DFT results

According to LDA, CuBiO$_{3}$ (copper bismuth oxide) (space group R$\bar{3}$c) (at 6 GPa) (remark: doubtful) has a N(E) within ~0.2 eV of E$_{F}$ of 0.294 states/eV per atom.
At the RPBE level, Cr$_{3}$FeSi$_{4}$ (chromium iron silicide) (space group R3) (+3.6% biaxial strain parallel to (0001)) shows a N(E) within ~0.2 eV of E$_{F}$ of 0.783 states/eV per atom, a spin polarisation in the vicinity of the Fermi level of -5.35 % and a maximum atom-resolved spin moment of 0.978 μ_B.
According to PBEsol, FePdPtNi intermetallic (space group Pmmm) (at the lattice parameters of FeCoPtNi) has a N(E) within ~0.2 eV of E$_{F}$ of 0.883 states/eV per atom, a mean magnitude of the group velocity on the Fermi surface of 3.159 10⁵ m/s, a spin polarisation in the vicinity of the Fermi level of -56.02 % and a maximum atom-resolved spin moment of 2.964 μ_B.
At the r2SCAN level, Mn$_{2}$FeCo intermetallic (space group Pmmm) shows a N(E) within ~0.2 eV of E$_{F}$ of 0.492 states/eV per atom, a mean magnitude of the group velocity on the Fermi surface of 2.895 10⁵ m/s, a spin polarisation in the vicinity of the Fermi level of 62.51 % and a maximum atom-resolved spin moment of 2.832 μ_B.